Ba2Ti2S5O (I4/mmm)
functional: GGA-PBEsol
remark: doubtful: the cell and its end members may not have kept one structure
E_mix (ref. BaTiO3 and BaTiS3, both Pm-3m): 32.91 meV atom⁻¹